Simulation summary

compound & system & functional & remark & total energy referenced to the bulk P42/mnm rutile phase and isolated NH$_3$ molecules (T = 0 K) [meV per cation] & parent-crystal energy referenced to the bulk P42/mnm rutile phase [meV per cation] \\
\hline
free-standing slab model of the anatase (I41/amd) TiO$_2$ (001) surface containing 6 cation layers & 2×2 cell, with 1 NH3 taken up on each face per 57 Å² cell & LDA on r2SCAN+rVV10 geometries & not checked against measurements; these methods wrongly put other TiO2 phases below rutile & 228.3 & -35.8 \\